Computed values

cyclopentadiene on the Mo(110) surface
functional: optB88-vdW//rev-vdW-DF2
remark: the same calculation in rev-vdW-DF2 missed its lab check
adsorption energy (negative if bound): -2.36 eV
formation energy (against CH4(g) and H2(g)): 3.61 eV

Ru(C5H7O2)3 on hydroxylated α-Al$_2$O$_3$(0001) with 15.3 bridging OH per nm², coverage 0.73 per nm², intact
functional: r2SCAN+rVV10
remark: not checked against measurements
adsorption energy (negative if bound): -1.03 eV

(2,4-dimethylpentadienyl)(ethylcyclopentadienyl)ruthenium adsorbed on bare RuO2(110), coverage 0.85 per nm², intact
functional: rev-vdW-DF2
remark: the same calculation in r2SCAN+rVV10 missed its lab check
adsorption energy (negative if bound): -1.65 eV

RuCp2 adsorbed on Ge(100)-(2×1), with one OH and one H on each dimer, and every OH on the same side of the row, coverage 0.78 per nm², intact
functional: ωB97M-V//r2SCAN+rVV10
remark: not checked against measurements
adsorption energy (negative if bound): -0.71 eV

N$_2$ adsorption on fluorinated β-Ga$_2$O$_3$(010) (2.9 F_t and 8.7 F_br per nm²), coverage 0.73 per nm², intact
functional: rev-vdW-DF2//r2SCAN+rVV10
remark: not checked against measurements; the surface is metastable, as it has a lower form
adsorption energy (negative if bound): -0.30 eV

AlMe3 adsorbed on chlorinated rutile TiO2(110), with 2.6 terminal Cl and 2.6 bridging Cl per nm², coverage 0.87 per nm², intact
functional: HSE06-D3//r2SCAN+rVV10
remark: not checked against measurements; depends on the slab's thickness; counts from the monomer, though the vapour can be largely dimers; at best metastable, as a reacted form is lower in r2SCAN+rVV10
adsorption energy (negative if bound): -1.35 eV

SiMe3(OEt) adsorbed on Ru(0001), with a full layer of H in fcc hollows, coverage 0.99 per nm², intact
functional: rev-vdW-DF2
remark: not checked against measurements
adsorption energy (negative if bound): -0.51 eV

Si(OEt)4 adsorbed on hydroxylated hexagonal La2O3(0001), with 10.0 OH per nm², coverage 0.83 per nm², intact
functional: r2SCAN+rVV10
remark: not checked against measurements; one of several forms of this termination; the surface is metastable, as it has a lower form
adsorption energy (negative if bound): -1.63 eV

XeF$_2$ adsorbed on the fluorinated wurtzite ZnO(10$\bar{1}$0) surface with a surface F density of 11.9 nm⁻², coverage 0.75 per nm², intact
functional: rev-vdW-DF2//r2SCAN+rVV10
remark: not checked against measurements; the surface is metastable, as it has a lower form; at best metastable, as a reacted form is lower in r2SCAN+rVV10
adsorption energy (negative if bound): -0.52 eV

aniline adsorbed on Si(100)-(2×1), with one F on each dimer atom, coverage 0.85 per nm², intact
functional: ωB97M-V//r2SCAN+rVV10
remark: not checked against measurements
adsorption energy (negative if bound): -0.57 eV

MgCp2 adsorbed on amorphous HfO2 with 6.7 OH per nm², coverage 0.84 per nm², intact
functional: r2SCAN+rVV10
remark: not checked against measurements; partly dissociated, with a bond stretched by over 18%; one small patch, and a learned potential made the glass
adsorption energy (negative if bound): -1.66 eV

AlH2(iPr-amd) adsorbed on Al/Co-terminated CoAl(110), iPr-amd: N,N'-diisopropylacetamidinate
functional: rev-vdW-DF2
remark: this method missed its lab check
adsorption energy (negative if bound): -3.93 eV
formation energy (against Al(s), CH4(g), NH3(g) and H2(g)): 2.29 eV